DFT results

Formula & Space group & Case & Method & Remark & Result \\
\hline
tetragonal As$_3$CsCu$_4$ & #123 & - & BLYP & - & D(E) averaged from about 0.4 eV below to about 0.4 eV above E$_F$ 0.519 states/eV per atom \\
Zn3In2S6 & P3m1 & neutral In vacancy (6-fold site), 33-atom cell & LDA & doubtful: the moment doesn't fit the electron count, so bands are partly filled on this k-mesh & total magnetic moment per cell 1.249 μB; maximum spin magnetic moment on a single atom 0.275 μB \\
monoclinic AlGa$_2$InO$_6$ & #8 & - & PBE & doubtful: it includes the strain energy of another functional's geometry & energy relative to the composition-weighted average of Ga$_3$AlO$_6$ and In$_3$AlO$_6$ in their Cm forms -9.297 meV per atom \\
cubic HfO$_4$Si & #216 & (1 1 0)-oriented surface, film 8.7 angstroms in thickness & PBE & - & conduction band minimum below the vacuum level 5.0 eV \\
cubic InN$_4$Ti$_3$ & #221 & neutral missing N atom (next to 6 Ti), calculated in a cell of 32 atoms & PBEsol & - & D(E) averaged from about 0.4 eV below to about 0.4 eV above E$_F$ 0.357 states/eV per atom \\
RuCoNi2Si8 & P2/m & Zn substituting for Ni (site 2 of 2), 1 in 4 & PET-OMat-S (machine-learned potential) & - & ΔE$_{sub}$ 2.4 eV \\
CsKBr2 & R-3m & neutral K vacancy, 28-atom cell & PBE+D3 & - & total magnetic moment per cell 1 μB; maximum spin magnetic moment on a single atom 0.126 μB \\
trigonal Al$_3$CuNi & #156 & - & EAM (force field) & - & c$_{44}$ 18.28 GPa \\
cubic H$_3$KV & #221 & - & r²SCAN & - & maximum spin magnetic moment on a single atom 2.643 μB \\
tetragonal B$_2$NP & #115 & - & SevenNet-l3i5 (machine-learned potential) & doubtful: it relaxed to a cell whose proportions differ from the given one's by over 8% & B$_0$ 252 GPa \\
Al3BP4 & Cm & (010) surface, 9.3 Å film & PBE+D3(BJ) & - & conduction band minimum below the vacuum level 3.9 eV \\
AuCrS2 & R-3m & (11-20) surface, 7.1 Å film & PBE & - & maximum spin magnetic moment on a single atom 2.958 μB \\
tetragonal As$_2$Pd$_2$Sr & #139 & neutral missing Pd atom, supercell size: 25 atoms, reference: pure elements & SevenNet-0 (machine-learned potential) & - & E$_{form}$ 0.7 eV \\
TiPdSi2 & P21/m & - & PET-OMat-S (machine-learned potential) & without LO-TO splitting & maximum zone-center phonon frequency (no LO-TO splitting) 457 cm-1 \\
monoclinic MgO$_4$Zn$_3$ & #8 & (0 1 0)-oriented surface, film 8.1 angstroms in thickness & PET-MAD-S 1.6 (machine-learned potential) & - & E$_{surf}$ 1.3 J m⁻² \\
tetragonal C$_2$Hf$_3$N & #139 & W-on-Hf substitution (next to 2 C and 4 N), 1/15 substitution & PBEsol & - & lattice parameter along the a axis 3.226 Å; cell length c 13.65 Å; mean dopant–neighbour distance over the 6 closest atoms 2.268 Å; relative variation of the volume per atom -1.107 % \\
Fe2PtNi & Pmmm & - & PET-OMat-S (machine-learned potential) & without LO-TO splitting & maximum zone-center phonon frequency (no LO-TO splitting) 242 cm-1 \\
orthorhombic AlNa$_3$P$_2$ & #72 & Te-on-P substitution, with 6.25% tellurium & r²SCAN & doubtful: the moment doesn't fit the electron count, so bands are partly filled on this k-mesh & total magnetic moment per cell 0.500 μB; maximum spin magnetic moment on a single atom 0.031 μB \\
3C-SiC & F-43m & (110) surface, 10.8 Å film, hydrogen-capped & PBEsol & - & conduction band minimum below the vacuum level 3.4 eV \\
orthorhombic HfO$_8$TiW$_2$ & #65 & (0 1 0)-oriented surface, film 3.4 angstroms in thickness & PBEsol & - & D(E) averaged from about 0.2 eV below to about 0.2 eV above E$_F$ 0.635 states/eV per atom \\
hexagonal AgAl$_3$ & #187 & (11-20)-oriented surface, film 13.0 angstroms in thickness & PBEsol & - & mean nearest-neighbour (NN) spacing 2.743 Å; film thickness (nucleus to nucleus) 11.42 Å; closest atom–atom distance 2.693 Å \\
Au2Cu5 & C2/m & (100) surface, 13.1 Å film & PBEsol & - & mean nearest-neighbour (NN) spacing 2.537 Å; film thickness (nucleus to nucleus) 12.20 Å; closest atom–atom distance 2.486 Å \\
trigonal Se$_8$Sn$_3$Zr & #164 & - & LAK & - & electron effective mass m* 0.46 m₀ \\
Sn2Ge2C & Cm & (010) surface, 7.9 Å film & PBE & - & calculated VBM–CBM gap 0.2 eV \\